Computed values

According to HSE06-D3(BJ)//r²SCAN+rVV10, the etch step (*Ge)(*GeH)2GeH + HBr(g) → (*Ge)(*GeH)2GeBr + H2(g) (HBr replacing H) on (110)-oriented germanium in which every top surface atom carries one H atom (1.36 nm² cell) (remark: not checked against measurements; includes a rearrangement after desorption) has a desorption energy of the gaseous product of -0.56 eV.
According to ωB97M-V/C-PCM//B3LYP-D4, the aqueous oxidation of the Si-Si bond of SiH-Si under the dimer of a nine-atom cage cut from Si(100) and capped with H (a cluster model of silicon) by HO2⁻ (3 further explicit waters, etchant at 1 mol/L, multistep oxidation) (remark: this method missed its lab check) has a Gibbs energy barrier at 25 °C (largest rise from the reactants or any minimum reached first) of 40.6 kJ/mol and a log10 of the Eyring rate per bond in s⁻¹ (25 °C, 1 mol/L of etchant) of 5.7.
According to r²SCAN with semicore states, an O atom (bonded to 2 In and 2 Zn at 1.98 to 2.17 Å) in a-In-Zn-O (cation ratio In:Zn = 1:3) (defect-free, quenched sample 4) (remark: such values missed their lab check; a learned potential made the glass) has a quadrupole coupling C_Q of ¹⁷O of -1.13 MHz.
According to transition-state theory on r²SCAN+rVV10, the reaction SiH3(NiPr2) → SiH2(NiPr2)* + H* (SiH3(NiPr2) = (diisopropylamino)silane) at a full inhibitor layer of butanethiol (bound by BuSH → C4H9S* + ½ H2; 6.1 per nm²) on bare Cu(111) (1.48 nm² cell, gas at 10 Pa) (remark: not checked against measurements; a surface atom is drawn up, over an unknown barrier; from a constrained structure, not a true saddle; the final products' energy is unknown; with estimated vibrations) has a log10 of the net rate per site in s⁻¹, ignoring competing reactions (150 °C) of -40.4, a log10 of the net rate per site in s⁻¹, ignoring competing reactions (250 °C) of -32.9 and a log10 of the net rate per site in s⁻¹, ignoring competing reactions (350 °C) of -27.8.
At the B2GP-PLYP-D3(BJ)//ωB97X-D3(BJ) level, Br atom elimination from SiCl2Br upon gas-phase electron capture to leave the SiCl2⁻ anion (remark: not checked against measurements) shows a thermochemical threshold energy at 0 K of 1.00 eV.
According to ωB97X-D3(BJ), gaseous WH2F⁻ (quintet, anion of: fluorodihydridotungsten) has a W-H distance (center to ligand) of 1.781 Å, a W-F distance of 2.006 Å, a F-W-H angle of 137 degrees and a H-W-H angle of 86 degrees.
At the PBE0-D3(BJ)//ωB97X-D3(BJ) level, formation of rearranged P(SiH3)2⁺ from P(SiH3)3 by electron impact in the gas phase (other products: SiH3 + 2e⁻) (remark: not checked against measurements) shows a thermochemical threshold energy at 0 K of 10.49 eV.
At the r2SCAN level, a Si dangling bond back-bonded to three N atoms near the interface of Si3N4 on the polar faces of Al0.25Ga0.75N (5.1 Å into the amorphous Si3N4 from interface 2, the N face, (000-1), of Al0.25Ga0.75N against Si3N4, total charge 0, reaction: Si-H + H′2 → Si-H′ + HH′) (remark: one path at one site in one model; the products have a lower arrangement; not checked against measurements) shows a reverse barrier of 0.56 eV and a reaction energy (final less initial state) of 1.72 eV.